Simulation summary

We ran DFT-HSE06 on Sr2Mn2OTe2F2 (I4/mmm) and found that its lattice parameter along the a axis is 4.228 Å, its lattice parameter c is 20.56 Å, its D$_{calc}$ is 5.370 g/cm³, its mean distance to the closest neighbouring atom is 2.485 Å, its distance from oxygen to the closest atom in its first coordination shell is 2.114 Å and its longest O–X distance (X = first-shell neighbor) is 2.114 Å.
When ZrTe2 (P21/m) is calculated with DFT-PBEsol, the bulk modulus B is 54 GPa.
We ran r2SCAN+rVV10 on LiMgGaO$_{3}$ (Imm2) and found that its average electron effective mass is 0.35 m0.
When Zr$_{2}$TiV$_{3}$O$_{2}$ (Imm2) is calculated with DFT-r2SCAN, the calculated band gap is 0.00 eV.
We ran r2SCAN+D3(BJ) on ScSiTe$_{3}$ (P$\bar{3}$1m) and found that its volume per atom is 30.5 Å3/atom.
We ran PET-OMAD-S (machine-learned potential) on YZnGa (P6$_{3}$mc) and found that its bulk modulus B is 76 GPa.
We ran rVV10 on TaTiCo (Ima2) and found that its volume per atom is 15.3 Å3/atom.
When BaCuGa$_{2}$ (R$\bar{3}$m) is calculated with DFT-r2SCAN, the resistivity ρ at 300 K is 31.9 uOhm cm.
When CaNi$_{2}$Cd (R$\bar{3}$m) is calculated with MACE-MPA-0 (machine-learned potential), the lowest zone-center optical phonon frequency (negative if imaginary) is 64.21 cm^-1.
When Sc$_{2}$SiSe (R$\bar{3}$m) is calculated with DFT-PBEsol, the ΔH$_{f}$ is -1.22 eV per atom.
When La2CrMoO8 (C2) is calculated with DFT-r2SCAN (remark: doubtful), the polycrystalline longitudinal sound velocity is 5.594 km/s, the polycrystalline transverse sound velocity is 2.475 km/s and the Debye temperature (elastic) is 347.5 K.
When ZrTiAu (I4mm) is calculated with DFT (LDA), the ΔH$_{f}$ is -0.41 eV per atom.